When a fluorine atom occupying an oxygen lattice site in Cs4O4Pt in I4/m (1 of 16 replaced) is calculated with DFT (r2SCAN), the substitutional energy is -2.4 eV.

We ran DFT (r2SCAN) on a (110)-oriented Cu3NiSc4 surface in P4/mmm (film thickness 6.7 Å) and found that its surface energy γ is 1.4 J/m^2.